First-principles data

With MS-B86bl, we obtain for Ca4Cd3Ag (space group Im-3m) (remark: doubtful: it includes the strain energy of another functional's geometry) a mixing energy relative to CaAg and CaCd in the Pm3̄m structure of 10.01 meV per atom.